Calculated properties

Task: estimate the DFT (r2SCAN) result for monoclinic Cs3LaLu2S6 (C2/m).
Answer: ΔEf -2.13 eV atom⁻¹

Q: What does r2SCAN+D4 give for a sheet of rhombohedral ordered In0.5Ga0.5S0.5Se0.5 (R3m) (1L nanosheet) (remark: doubtful: it includes the strain energy of another functional's geometry)?
A: The ΔEf is -0.65 eV atom⁻¹.

Task: estimate the PET-OMat-S (machine-learned potential) result for Ag2Au (C2/c).
Answer: ΔEf -0.06 eV atom⁻¹

Task: estimate the AM05 result for a sheet of GaIn5SeTe5.
Answer: ΔEf -0.34 eV atom⁻¹

Q: What does r2SCAN+D3(BJ) give for rhombohedral yttrium monochloride (R-3m)?
A: The ΔEf is -1.74 eV atom⁻¹.

Task: estimate the MACE-MPA-0 (machine-learned potential) result for SnSiO4 (P21/c).
Answer: ΔEf -2.22 eV atom⁻¹

Task: estimate the DFT (LDA) result for rhombohedral B2NP (R3m) (remark: doubtful: it includes the strain energy of another functional's geometry).
Answer: ΔEf -0.44 eV atom⁻¹

Task: estimate the DFT (r2SCAN) result for rhombohedral Pb4S2SnTe3 (R-3m).
Answer: ΔEf -0.49 eV atom⁻¹

Task: estimate the DFT-PBEsol result for cubic ordered NaTa0.5Nb0.5O3 (Fm-3m).
Answer: ΔEf -2.65 eV atom⁻¹

Q: What does DFT (LDA) give for rhombohedral Ge2SiTe2Zn (R3m) (remark: doubtful: it includes the strain energy of another functional's geometry)?
A: The ΔEf is 0.05 eV atom⁻¹.

Q: What does DFT-PBE give for orthorhombic Co3Cu3Sn2 (Pmm2) (remark: doubtful: it includes the strain energy of another functional's geometry)?
A: The ΔEf is 0.10 eV atom⁻¹.

Task: estimate the PBE+D3(BJ) result for a sheet of trigonal SSeTi (P3m1) (1L nanosheet).
Answer: ΔEf -1.16 eV atom⁻¹

Task: estimate the DFT-PBE result for MgGeP2 (I-42d).
Answer: ΔEf -0.34 eV atom⁻¹

Task: estimate the PW91 result for Nb4Ag3Al6Si3 (Pmm2) (remark: doubtful: it includes the strain energy of another functional's geometry).
Answer: ΔEf -0.21 eV atom⁻¹

Q: What does MACE-MPA-0 (machine-learned potential) give for CdGa4As4Se (R3m)?
A: The ΔEf is -0.38 eV atom⁻¹.

Q: What does DFT-PBE give for monoclinic ordered PtGe0.5Si0.5 (P21/m) (remark: doubtful: it includes the strain energy of another functional's geometry)?
A: The ΔEf is -0.56 eV atom⁻¹.

Task: estimate the r2SCAN+SOC result for orthorhombic ordered CsPbCl1.5I1.5 (Pmmm) (remark: doubtful: it includes the strain energy of another functional's geometry).
Answer: ΔEf -1.47 eV atom⁻¹

Task: estimate the DFT (r2SCAN) result for tetragonal ordered Ba0.5Sr0.5Ti0.5Hf0.5O3 (I-4) (remark: doubtful: it includes the strain energy of another functional's geometry).
Answer: ΔEf -3.59 eV atom⁻¹

Task: estimate the r2SCAN+D3(BJ) result for CdI2-type magnesium iodide (P-3m1) (remark: doubtful: it includes the strain energy of another functional's geometry).
Answer: ΔEf -1.47 eV atom⁻¹
In experiments on it, the formation enthalpy is -86.8 kcal/mol (298 K).

Task: estimate the PET-OMAD-S (machine-learned potential) result for TiTaSiGe (Pmm2).
Answer: ΔEf -0.41 eV atom⁻¹

Q: What does SevenNet-0 (machine-learned potential) give for PuNi3-type ThFe3 (R-3m)?
A: The ΔEf is -0.13 eV atom⁻¹.

Q: What does optB88-vdW give for monoclinic NbS4Sn (P2/m)?
A: The ΔEf is -0.80 eV atom⁻¹.

Task: estimate the DFT (r2SCAN) result for K5BaSrSb3 (I-4m2).
Answer: ΔEf -0.78 eV atom⁻¹

Task: estimate the SevenNet-l3i5 (machine-learned potential) result for BaCuTeF (P4/nmm).
Answer: ΔEf -1.95 eV atom⁻¹